Computed values

wurtz-kesterite Li2ZnSnS4 | the study of doping limits (r²SCAN, against HSE06's band edges) | p-type doping limit relative to the valence band maximum 0.89 eV | n-type doping limit below the conduction band minimum 0.96 eV | lesser of the p-type doping limit above E_V and the n-type doping limit below E_C 0.89 eV
Bi1 Li1 O3 (space group C2/m) | the study of doping limits (r²SCAN, against HSE06's band edges) | p-type doping limit relative to the valence band maximum 1.89 eV | n-type doping limit below the conduction band minimum -1.07 eV
1T-SnSe2 (space group P-3m1) | the study of doping limits (r²SCAN+rVV10, against HSE06's band edges) | p-type doping limit relative to the valence band maximum 0.20 eV | n-type doping limit below the conduction band minimum -0.86 eV
Hf1 N8 Si5 (space group C2/m) | the study of doping limits (r²SCAN, against HSE06's band edges) | p-type doping limit relative to the valence band maximum 0.88 eV | n-type doping limit below the conduction band minimum -0.61 eV
Al3 C3 Sc1 (space group R3m) | the study of doping limits (r²SCAN, against HSE06's band edges) | p-type doping limit relative to the valence band maximum 0.03 eV | n-type doping limit below the conduction band minimum -0.93 eV
PbO (space group P4/ncc) | the study of doping limits (r²SCAN+rVV10, against HSE06's band edges) | p-type doping limit relative to the valence band maximum 0.25 eV | n-type doping limit below the conduction band minimum 0.35 eV
KIn6SbAs4Te2 (space group P-4m2) | the study of doping limits (r²SCAN, against HSE06's band edges) | p-type doping limit relative to the valence band maximum 0.20 eV | n-type doping limit below the conduction band minimum -0.89 eV
InGaTe2 (space group R3m) | the study of doping limits (r²SCAN+rVV10, against HSE06's band edges) | p-type doping limit relative to the valence band maximum -0.87 eV | n-type doping limit below the conduction band minimum -0.26 eV
ErCuOS (space group R-3m) | the study of doping limits (r²SCAN, against HSE06's band edges) | p-type doping limit relative to the valence band maximum -0.57 eV | n-type doping limit below the conduction band minimum 1.85 eV
Cu2 P2 Th1 (space group P-3m1) | the study of doping limits (r²SCAN, against HSE06's band edges) | p-type doping limit relative to the valence band maximum -0.34 eV | n-type doping limit below the conduction band minimum -0.78 eV
K1 S14 Ta1 W6 (space group P-6) | the study of doping limits (r²SCAN+rVV10, against HSE06's band edges) | p-type doping limit relative to the valence band maximum 1.22 eV | n-type doping limit below the conduction band minimum 0.99 eV | lesser of the p-type doping limit above E_V and the n-type doping limit below E_C 0.99 eV
As3 Mo2 Sb1 Te4 (space group P3m1) | the study of doping limits (r²SCAN+rVV10, against HSE06's band edges) | p-type doping limit relative to the valence band maximum 0.02 eV | n-type doping limit below the conduction band minimum 0.02 eV